First-principles data

PBE+SOC gives monoclinic Pt2HfSi [P2_1/m] a computed energy band gap of 0.00 eV. MACE-MPA-0 (machine-learned potential) gives Pd4GeGa [P-6m2] a formation enthalpy of -0.51 eV/atom.